rutile SnO2 (P42/mnm, #136), Sn-site Ag, charge -1, spin 1, about D2h symmetry, nucleus: Sn with 6 O at 2.02 to 2.08 Å, 3.19 Å from the atom with the most spin, mean of 2 alike
functional: HSE06
remark: the isotropic part lacks core polarization
a_iso(¹¹⁹Sn): 104 MHz
¹¹⁹Sn dipolar hyperfine coupling T (A∥ = a_iso + 2T): -2.05 MHz